* Ca3BSbO3 (space group P63/mmc), P substituting for O, 1 in 18: r2SCAN+D3(BJ)-ATM net spin moment of the cell 1 μB, largest spin moment on one atom 0.150 μB
* ordered In0.8Al0.2Sb (space group I-4), Ti replacing Al, 1 of 4 replaced: HSE06 hybrid DFT net spin moment of the cell 1 μB